Simulation summary

Crystal; Symmetry; Method; Electron drift velocity under an applied field of 20 kV/cm [10⁷ cm/s]
stannite Cu2CdSiTe4; I-42m; ensemble Monte Carlo (on r2SCAN's valleys corrected by HSE06); 0.799